Calculated properties

According to DD-PBE0 on HSE06 geometries, C at the O position neighboring an O vacancy in monoclinic hafnia (charge -1, spin 1/2, on the O site with 4 Hf at a mean 2.20 Å and the O site with 3 Hf at a mean 2.08 Å, about C1 symmetry, nucleus: Hf with 7 O at 2.05 to 2.26 Å, 3.37 Å from the atom with the most spin) (remark: hardly checked against measurements for such a metal; the orbital term is left out, and may be large; the isotropic part lacks core polarization) has an isotropic ¹⁷⁷Hf hyperfine coupling a of 19.6 MHz and an axial ¹⁷⁷Hf hyperfine coupling b (A∥ = a + 2b) of 0.45 MHz.